First-principles data

ωB97M-V/SMD//B3LYP-D4 predicts that the aqueous cleavage of the Ge-Ge bond of GeH-Ge at a corner of a ten-atom cage cut from germanium and capped with H, as on a (111) face (a cluster model of germanium) by F⁻ (3 further explicit waters, etchant at 1 mol/L, direct path with no adduct) (remark: this method missed its lab check) has a Gibbs free energy of association of the separated reactants into the reactant complex at 25 °C of 29.2 kJ mol⁻¹, a G_rel of the intermediate after bond scission and attachment of a new group to the center (25 °C, reference: separated reactants) of 131.4 kJ mol⁻¹, a free energy of the second transition state (Ge–O bond formation and hydrogen transfer) with respect to the isolated reactants at 25 °C of 160.2 kJ mol⁻¹ and a Gibbs free energy of the product complex relative to the separated reactants at 25 °C of 83.2 kJ mol⁻¹.